r²SCAN run on 3C-SiC (F-43m) with P on 0.926% of the C sites (4.5×10²⁰ cm⁻³), periodic array of neutral dopants, at the undoped r2SCAN lattice, no spin-orbit coupling (remark: not checked against measurements) finished: band velocity relative to the undoped band's (corrected for the array's band folding, at the Fermi surface) = 1, spectral weight kept by the unfolded band (at the Fermi surface) = 95 %, share of the band on P (at the Fermi surface) = 1.4 %, share of the band on the replaced atom before doping (at the Fermi surface) = 0.3 %
HSE06 on r2SCAN geometries run on InGaZnO4 in the R3m structure with 11.1% W occupancy of the In positions (dopant density 1.4×10²¹ cm⁻³), crystal with Ga and Zn in separate layers, periodic array of neutral dopants, at the undoped r2SCAN lattice, site symmetry m, no spin-orbit coupling (remark: not checked against measurements; dopant states pin the Fermi level, so the carrier count is an estimate) finished: band velocity relative to the undoped band's (corrected for the array's band folding, conduction band, at the level that one electron per dopant would reach) = 0.97, spectral weight kept by the unfolded band (conduction band, at the level that one electron per dopant would reach) = 94 %, share of the band on W (conduction band, at the level that one electron per dopant would reach) = 3.4 %, share of the band on the replaced atom before doping (conduction band, at the level that one electron per dopant would reach) = 2.9 %
TASK on r2SCAN geometries run on hexagonal SiC (4H, P6₃mc) containing 7.6×10²⁰ Sn atoms/cm³ in place of 1.56% of the Si atoms, periodic array of neutral dopants, site beside 4 C (hexagonal), at the undoped r2SCAN lattice, site symmetry 3m, no spin-orbit coupling (remark: not checked against measurements; another form is close in energy, and other methods may prefer it) finished: band velocity relative to the undoped band's (corrected for the array's band folding, conduction band, at the level that one electron per dopant would reach) = 1, spectral weight kept by the unfolded band (conduction band, at the level that one electron per dopant would reach) = 96 %, share of the band on Sn (conduction band, at the level that one electron per dopant would reach) = 1.6 %, share of the band on the replaced atom before doping (conduction band, at the level that one electron per dopant would reach) = 1.1 %
r²SCAN run on Ga-doped SiGe (F-43m, 7.3×10²⁰ cm⁻³, 3.12% of Si sites substituted), ordered alloy, periodic array of neutral dopants, at the undoped r2SCAN lattice, no spin-orbit coupling (remark: not checked against measurements) finished: band velocity relative to the undoped band's (corrected for the array's band folding, at the Fermi surface) = 1, spectral weight kept by the unfolded band (at the Fermi surface) = 92 %, share of the band on Ga (at the Fermi surface) = 4.3 %, share of the band on the replaced atom before doping (at the Fermi surface) = 1.3 %
TASK on r2SCAN geometries run on Fd-3m Ge_(1−x)P_x with x = 0.781% (3.4×10²⁰ substitutional P atoms per cm³), periodic array of neutral dopants, at the undoped r2SCAN lattice, no spin-orbit coupling, conduction band edge taken at L (remark: not checked against measurements) finished: band velocity relative to the undoped band's (corrected for the array's band folding, at the Fermi surface) = 0.96, spectral weight kept by the unfolded band (at the Fermi surface) = 94 %, share of the band on P (at the Fermi surface) = 5.3 %, share of the band on the replaced atom before doping (at the Fermi surface) = 0.8 %
TASK on r2SCAN geometries run on Sn-doped GaAs (F-43m, 3.4×10²⁰ cm⁻³, 1.56% of Ga sites substituted), periodic array of neutral dopants, at the undoped r2SCAN lattice, no spin-orbit coupling (remark: not checked against measurements) finished: band velocity relative to the undoped band's (corrected for the array's band folding, at the Fermi surface) = 0.99, spectral weight kept by the unfolded band (at the Fermi surface) = 97 %, share of the band on Sn (at the Fermi surface) = 9.2 %, share of the band on the replaced atom before doping (at the Fermi surface) = 1.0 %
LAK on r2SCAN geometries run on InP (F-43m) with a substitutional magnesium concentration of 1.2×10²¹ cm⁻³ (6.25% of the indium sublattice), periodic array of neutral dopants, at the undoped r2SCAN+rVV10 lattice, no spin-orbit coupling (remark: not checked against measurements) finished: band velocity relative to the undoped band's (corrected for the array's band folding, at the Fermi surface) = 0.94, spectral weight kept by the unfolded band (at the Fermi surface) = 95 %, share of the band on Mg (at the Fermi surface) = 0.7 %, share of the band on the replaced atom before doping (at the Fermi surface) = 1.7 %
LAK on r2SCAN geometries run on ZnO (P63mc) with Mg on 2.78% of the Zn sites (1.2×10²¹ cm⁻³), periodic array of neutral dopants, at the undoped r2SCAN lattice, no spin-orbit coupling (remark: not checked against measurements) finished: band velocity relative to the undoped band's (corrected for the array's band folding, conduction band, at the level that one electron per dopant would reach) = 1, spectral weight kept by the unfolded band (conduction band, at the level that one electron per dopant would reach) = 99 %, share of the band on Mg (conduction band, at the level that one electron per dopant would reach) = 0.3 %, share of the band on the replaced atom before doping (conduction band, at the level that one electron per dopant would reach) = 1.2 %
HSE06 on r2SCAN geometries run on tetragonal SnO2 (P42/mnm) with 6.25% of the Sn atoms replaced by Ta (1.7×10²¹ cm⁻³), periodic array of neutral dopants, at the undoped r2SCAN lattice, no spin-orbit coupling (remark: not checked against measurements) finished: band velocity relative to the undoped band's (corrected for the array's band folding, at the Fermi surface) = 0.85, spectral weight kept by the unfolded band (at the Fermi surface) = 73 %, share of the band on Ta (at the Fermi surface) = 8.2 %, share of the band on the replaced atom before doping (at the Fermi surface) = 3.3 %
r²SCAN run on GaN (space group P6_3mc) doped with 9.2×10²⁰ cm⁻³ of Mg replacing 2.08% of the Ga atoms, periodic array of neutral dopants, at the undoped r2SCAN lattice, no spin-orbit coupling (remark: not checked against measurements) finished: band velocity relative to the undoped band's (corrected for the array's band folding, at the Fermi surface) = 0.93, spectral weight kept by the unfolded band (at the Fermi surface) = 91 %, share of the band on Mg (at the Fermi surface) = 0.5 %, share of the band on the replaced atom before doping (at the Fermi surface) = 0.5 %
r2SCAN on r2SCAN+rVV10 geometries run on P-doped 2H-MoSe2 (P63/mmc) with 2.08% of Se sites substituted (6.7×10²⁰ cm⁻³), bulk layered crystal, periodic array of neutral dopants, at the undoped r2SCAN+rVV10 lattice, no spin-orbit coupling (remark: not checked against measurements) finished: band velocity relative to the undoped band's (corrected for the array's band folding, at the Fermi surface) = 0.96, spectral weight kept by the unfolded band (at the Fermi surface) = 71 %, share of the band on P (at the Fermi surface) = 6.4 %, share of the band on the replaced atom before doping (at the Fermi surface) = 0.5 %
TASK on r2SCAN geometries run on Si3Ge (P-4m2) doped with tin to 7.5×10²⁰ cm⁻³ (2.08% of the silicon sites), ordered alloy, periodic array of neutral dopants, site beside 2 Si and 2 Ge, at the undoped r2SCAN lattice, site symmetry mm2, no spin-orbit coupling (remark: not checked against measurements; another form is close in energy, and other methods may prefer it) finished: band velocity relative to the undoped band's (corrected for the array's band folding, conduction band, at the level that one electron per dopant would reach) = 0.99, spectral weight kept by the unfolded band (conduction band, at the level that one electron per dopant would reach) = 99 %, share of the band on Sn (conduction band, at the level that one electron per dopant would reach) = 2.0 %, share of the band on the replaced atom before doping (conduction band, at the level that one electron per dopant would reach) = 1.5 %
LAK on r2SCAN geometries run on ZnO (space group P63mc) doped with 2.6×10²¹ cm⁻³ Y (6.25% of the Zn sublattice), periodic array of neutral dopants, at the undoped r2SCAN lattice, no spin-orbit coupling (remark: not checked against measurements) finished: band velocity relative to the undoped band's (corrected for the array's band folding, at the Fermi surface) = 1, spectral weight kept by the unfolded band (at the Fermi surface) = 93 %, share of the band on Y (at the Fermi surface) = 3.6 %, share of the band on the replaced atom before doping (at the Fermi surface) = 2.7 %
HSE06 on r2SCAN geometries run on Fd-3m Ge_(1−x)C_x with x = 1.85% (8.1×10²⁰ substitutional C atoms per cm³), periodic array of neutral dopants, at the undoped r2SCAN lattice, no spin-orbit coupling, conduction band edge taken at L (remark: not checked against measurements; the doped cell is a semimetal) finished: band velocity relative to the undoped band's (corrected for the array's band folding, conduction band, at the level that one electron per dopant would reach) = 0.92, spectral weight kept by the unfolded band (conduction band, at the level that one electron per dopant would reach) = 83 %, share of the band on C (conduction band, at the level that one electron per dopant would reach) = 4.1 %, share of the band on the replaced atom before doping (conduction band, at the level that one electron per dopant would reach) = 1.9 %
r²SCAN run on Fd-3m Si_(1−x)Ga_x with x = 1.85% (9.2×10²⁰ substitutional Ga atoms per cm³), periodic array of neutral dopants, at the undoped r2SCAN lattice, no spin-orbit coupling (remark: not checked against measurements) finished: band velocity relative to the undoped band's (corrected for the array's band folding, at the Fermi surface) = 0.99, spectral weight kept by the unfolded band (at the Fermi surface) = 87 %, share of the band on Ga (at the Fermi surface) = 8.2 %, share of the band on the replaced atom before doping (at the Fermi surface) = 1.9 %
HSE06 on r2SCAN geometries run on InAs (F-43m) with a substitutional scandium concentration of 1.1×10²¹ cm⁻³ (6.25% of the indium sublattice), periodic array of neutral dopants, at the undoped r2SCAN+rVV10 lattice, no spin-orbit coupling (remark: not checked against measurements) finished: band velocity relative to the undoped band's (corrected for the array's band folding, conduction band, at the level that one electron per dopant would reach) = 0.95, spectral weight kept by the unfolded band (conduction band, at the level that one electron per dopant would reach) = 75 %, share of the band on Sc (conduction band, at the level that one electron per dopant would reach) = 11 %, share of the band on the replaced atom before doping (conduction band, at the level that one electron per dopant would reach) = 3.3 %